Simulation summary

Formula, Space group, Case, Functional, Result
CsTlO2 (cesium thallium oxide), "P63/mmc, No. 194", -, DFT (r2SCAN), E_form -1.05 eV atom⁻¹
Sr-Pd-Al compound SrPdAl4, "Pmma, No. 51", -, DFT (r2SCAN), E_form -0.48 eV atom⁻¹
TeO3, R-3c, -, hybrid DFT (HSE06), magnetic moment per atom 0.00 μB/atom
Ca4GeN4, C2/c, -, DFT (r2SCAN), ρ 3.45 g/cm3; energy above the convex hull of competing phases 80 meV/atom; atomization energy per atom 4.40 eV atom⁻¹
Li3Fe5Cr10O24 (lithium iron chromium oxide), "Cm, No. 8", -, r²SCAN+U, G 77 GPa; Young's modulus of elasticity 202 GPa
ilmenite-type ZnGeO3, R-3, -, "PBEsol, with the gap widened to HSE06's", electronic part of the relative permittivity after widening the bandgap to that of HSE06 3.9; ε_static (Eg widened to the HSE06 value) 15.2
AgMg2GaS4 (silver magnesium gallium sulfide), "Pmn21, No. 31", (010) surface plane, r²SCAN+rVV10, specific surface energy 0.64 J m-2
tin tungstate (SnWO4), "Pnna, No. 52", "temperature: 900, carriers: electrons, doping: 19", DFT (r2SCAN), "μe (AMSET, 900 K, second-best axis) 1 cm2/V·s; relative contribution of polar optical phonons to electron scattering in the pure crystal at 900 K 89 %; inverse electron lifetime due to polar phonons in the impurity-free crystal at 900 K 833.5 per ps; AMSET carrier mobility at an n-type doping level of 10¹⁹ cm⁻³ and T = 900 K 1 cm2/V·s; AMSET n-type conductivity at 900 K for n = 10¹⁹ cm⁻³ 2 S/cm; maximum n-type power factor along the best axis at 900 K (AMSET) 5.7 μW/(cm K²)"